Formula & Symmetry & Case & Method & Density of states within about 0.2 eV of the Fermi level [states/eV per atom] \\
\hline
rhombohedral Ga1 Ni6 Zn8 & R3̄ & (101̄1)-oriented surface, 11.1 Å film & SOGGA & 0.531 \\
Cu2 Si2 Y1 & - & (100) surface slab, about 8 Å thick & LDA & 0.450 \\